Simulation summary

Q: What does HSE06 on r2SCAN geometries give for a Ga atom (bonded to 4 O; 3.08 Å from the defect) (the lower in coupling of 2 such) at an O vacancy holding two H (charge 0; as two H on metals; the missing O was bonded to 2 In and 2 Ga; nearest metals Ga at 1.8 Å, In at 2.1 Å, Ga at 2.4 Å, In at 2.5 Å and In at 3.6 Å) in amorphous InGaZnO<sub>4</sub> cooled from the melt at 270 K/ps (remark: such values missed their lab check; a learned potential made the glass)?
A: The quadrupole coupling C_Q of ⁷¹Ga is 15.1 MHz.

Q: What does LAK on r2SCAN geometries give for a Ga atom (bonded to 4 O at 1.78 to 1.88 Å) in gallium zinc oxide (amorphous, 1 Ga per 5 Zn) (defect-free, quenched sample 1) (remark: such values missed their lab check; a learned potential made the glass)?
A: The quadrupole coupling C_Q of ⁷¹Ga is -20.4 MHz.

Task: estimate the LAK on r2SCAN geometries result for a Ga atom (bonded to 4 O at 1.81 to 1.94 Å) in gallium zinc oxide (amorphous, 1 Ga per 2 Zn) (defect-free, quenched sample 1) (remark: such values missed their lab check; a learned potential made the glass).
Answer: quadrupole coupling C_Q of ⁷¹Ga -19.3 MHz

Task: estimate the r2SCAN with semicore states result for a Ga atom (bonded to 4 O at 1.81 to 1.88 Å) (the lower in coupling of 2 such) in amorphous In-Ga-Zn-O (In:Ga:Zn = 2:2:1) (defect-free, quenched sample 6) (remark: such values missed their lab check; a learned potential made the glass).
Answer: quadrupole coupling C_Q of ⁷¹Ga -18.5 MHz

Task: estimate the LAK on r2SCAN geometries result for a Ga atom (bonded to 4 O; 3.87 Å from the defect) at an O vacancy (charge +2; the missing O was bonded to 3 Ga; nearest metals Ga at 2.5 Å, Ga at 2.7 Å, Ga at 3.3 Å, Zn at 3.3 Å and Zn at 3.4 Å) in amorphous In-Ga-Zn-O (In:Ga:Zn = 1:2:1) (remark: such values missed their lab check; a learned potential made the glass; includes a lasting rearrangement of the glass).
Answer: quadrupole coupling C_Q of ⁷¹Ga 13.3 MHz

Q: What does HSE06 on r2SCAN geometries give for a Ga atom (neighbours O at 1.83, 1.83 and 1.84 Å; H at 1.68 Å; nearest metal Ga at 2.93 Å; 1.68 Å from the defect) at an O vacancy holding one H (charge -1; as H on metal; the missing O was bonded to 1 In and 2 Ga; nearest metals Ga at 1.8 Å, Ga at 2.0 Å, Ga at 2.8 Å, In at 3.0 Å and Zn at 3.3 Å) in amorphous In-Ga-Zn oxide (In:Ga:Zn = 1:3:2) (remark: such values missed their lab check; a learned potential made the glass; metals trap two of the electrons, and in HSE06 such forms are almost never as stable as charge +1; includes a lasting rearrangement of the glass)?
A: The quadrupole coupling C_Q of ⁷¹Ga is 15.5 MHz and the field-gradient asymmetry η is 0.66.

Task: estimate the HSE06 on r2SCAN geometries result for a Ga atom (bonded to 4 O; 3.49 Å from the defect) at an O vacancy holding one H (charge -1; as H on metal; the missing O was bonded to 3 Ga; nearest metals Ga at 1.4 Å, Ga at 1.6 Å, Ga at 2.2 Å, Ga at 3.4 Å and Zn at 3.4 Å) in amorphous Ga-Zn oxide (Ga:Zn = 2:1) (remark: such values missed their lab check; a learned potential made the glass; metals trap two of the electrons, and in HSE06 such forms are almost never as stable as charge +1; the sign means little, as η is near 1).
Answer: quadrupole coupling C_Q of ⁷¹Ga -27.5 MHz

Q: What does LAK on r2SCAN geometries give for a Ga atom (bonded to 5 O at 1.83 to 2.26 Å) in Ga<sub>2</sub>O<sub>3</sub> in the amorphous state (defect-free, quenched sample 4) (remark: such values missed their lab check; a learned potential made the glass)?
A: The quadrupole coupling C_Q of ⁷¹Ga is -17.7 MHz.

Task: estimate the LAK on r2SCAN geometries result for a Ga atom (bonded to 5 O; 3.53 Å from the defect) at interstitial H (charge +1; as a hydroxyl; nearest metals In at 2.4 Å, Ga at 2.5 Å, Ga at 2.6 Å, Ga at 2.8 Å and Ga at 3.0 Å) in amorphous In-Ga-Zn oxide (In:Ga:Zn = 1:4:1) (remark: such values missed their lab check; a learned potential made the glass).
Answer: quadrupole coupling C_Q of ⁷¹Ga -15.5 MHz

Task: estimate the HSE06 on r2SCAN geometries result for a Ga atom (bonded to 4 O at 1.81 to 1.89 Å) in indium gallium oxide (amorphous, 1 In per 5 Ga) (defect-free, quenched sample 1) (remark: such values missed their lab check; a learned potential made the glass).
Answer: quadrupole coupling C_Q of ⁷¹Ga 24.4 MHz

Q: What does LAK on r2SCAN geometries give for a Ga atom (bonded to 4 O at 1.83 to 1.89 Å) (the highest in coupling of 3 such) in amorphous In-Ga-Zn oxide (In:Ga:Zn = 2:1:1) (defect-free, quenched sample 6) (remark: such values missed their lab check; a learned potential made the glass)?
A: The quadrupole coupling C_Q of ⁷¹Ga is 19.0 MHz.

Q: What does HSE06 on r2SCAN geometries give for a Ga atom (bonded to 4 O; 3.33 Å from the defect) at an O vacancy (charge +2; the missing O was bonded to 4 In; nearest metals In at 2.0 Å, In at 2.3 Å, In at 2.4 Å, In at 2.4 Å and Ga at 3.3 Å) in amorphous In-Ga-Zn-O (In:Ga:Zn = 3:1:2) (remark: such values missed their lab check; a learned potential made the glass; includes a lasting rearrangement of the glass)?
A: The quadrupole coupling C_Q of ⁷¹Ga is 15.6 MHz.